DFT results

[rVV10] monoclinic C12H16CdN2O8 [C2/m, No. 12], P = 1.5 GPa (remark: doubtful): directionally averaged hole effective mass (harmonic mean) = 3.701 m₀